| Formula | Case | Theory | d(Au–S_ligand) [Å] |
|---|---|---|---|
| aqueous-phase [Au(CH4N2S)2]+ | linear, singlet, ligand bound by 2 S; ligand, in any protonation state: thiourea | B3LYP-D4/C-PCM with no outer waters | 2.334 |